First-principles data

## K2HgZnAs2 (space group P-6m2)
DFT (LDA) results
lowest q = 0 optical phonon frequency ν_opt (minus sign if imaginary): -37.45 cm-1

## SnGe4Si (space group P2_1)
DFT-PBEsol results
mean atomic volume: 24 Å3/atom

## CoI2 (space group P-3m1)
DFT (LDA) results
net magnetization: 0.3 μ_B/atom

## wurtzite CdS
DFT-PBEsol results
harmonic average of the effective mass of holes over crystal directions: 0.323 m_e
lab value: hole mass = 0.8 m_e (density-of-states)

## HfSnGe2O8 (space group Cmm2), +2.4% biaxial strain in the (010) plane
DFT-PBEsol results
mean atomic volume: 11 Å3/atom

## CsPdNiF5 (space group Imma)
PBE+U results
mean atomic volume: 17 Å3/atom

## AsVTe4 (space group Cmmm), at 0.5 GPa
DFT-PBE results
N(E) within ~0.2 eV of EF: 0.834 states/eV per atom
spin polarization near the Fermi level: 35.16 %
maximum atom-resolved spin moment: 1.360 μB

## ordered Si1.5Ge0.5C (space group Cm)
r2SCAN+rVV10 results
N(E) within ~0.4 eV of EF: 0.118 states/eV per atom

## Ag4NiO3 (space group C2/c)
PBE+U results
unit-cell parameter a: 11.94 angstrom
lattice parameter b: 5.603 angstrom
lattice parameter c: 7.645 angstrom
lattice angle β of the conventional cell: 107.5 degrees

## Nb5CN4 (space group R-3m)
DFT (LDA) results
calculated band gap: 0.0 eV

## Sr2TiIrO6 (space group P4/mmm)
TPSS results
ΔHf: -2.4 eV per atom

## Ga2PAs (space group Pmc21)
GFN1-xTB (tight binding) results
mean atomic volume: 23 Å3/atom